Computed values

compound  space group  system  functional  remark  result
Ga<sub>3</sub>Al<sub>5</sub>N<sub>7</sub>As  Cm  neutral vacant aluminum site (Va<sub>Al</sub>) (site 5 of 5), periodic cell with 32 atoms  HSE06  -  density of states within about 0.4 eV of the Fermi energy 0.173 states/eV per atom
MnCo5Al4  P4/mmm  neutral C interstitial, 40-atom cell  r2SCAN+rVV10  doubtful  density of states within about 0.4 eV of the Fermi energy 0.325 states/eV per atom; near-E<sub>F</sub> spin polarization 32.40 %; net spin magnetic moment per cell 20.13 μ_B; max. atomic spin moment m<sub>s</sub> 3.458 μ_B
Sc<sub>3</sub>PdCu<sub>8</sub>  P3m1  neutral antisite palladium on the scandium sublattice (Pd<sub>Sc</sub>) (next to 12 Cu and 4 Sc), periodic cell with 36 atoms  r²SCAN  -  density of states within about 0.4 eV of the Fermi energy 0.547 states/eV per atom
Al<sub>27</sub>Cu<sub>2</sub>Ni<sub>16</sub>  Cm  mid pair  mBEEF  -  density of states within about 0.4 eV of the Fermi energy 0.249 states/eV per atom